Computed values

When one Ir adatom on the Pt(111) surface biaxially compressed by 3% is calculated with r2SCAN+rVV10, the shortest distance to an Pt atom at the transition state of the lowest-barrier hop is 2.46 Å, the Δz from the clean surface's topmost atom, at the saddle point of the hop with the lowest activation energy is 1.91 Å, the Bader charge at the saddle point of the lowest-barrier hop is 0.17 e and the absolute Hirshfeld spin moment of the adatom at the saddle point of the easiest hop is 1.56 Bohr magnetons.